{"compound": "magnesium scandium ruthenium carbide MgSc2RuC", "space_group": "P4/mmm, #123", "system": "neutral scandium vacancy, 30-atom cell, chemical potentials of the pure elements", "method": "GAM", "remark": "doubtful: it includes the strain energy of another functional's geometry", "defect formation energy [eV]": 3.55}
{"compound": "tantalum niobium molybdenum sulfide TaNb2MoS8", "space_group": "Pmm2, #25", "system": "neutral niobium self-interstitial, 24-atom cell, chemical potentials of the pure elements", "method": "SevenNet-l3i5 (machine-learned potential)", "remark": "doubtful: it includes the strain energy of another functional's geometry", "defect formation energy [eV]": -1.42}
{"compound": "ScPd5S", "space_group": "P4/mmm", "system": "neutral Sc interstitial, 28-atom cell, from the pure elements", "method": "MS-B86bl", "remark": "doubtful: it includes the strain energy of another functional's geometry", "defect formation energy [eV]": -0.22}
{"compound": "Cd7ZnS7Te", "space_group": "R3m", "system": "neutral S interstitial, 48-atom cell, from the pure elements", "method": "MACE-MPA-0 (machine-learned potential)", "remark": "doubtful: the cell, or its vacuum, may be too small for this result", "defect formation energy [eV]": 0.77}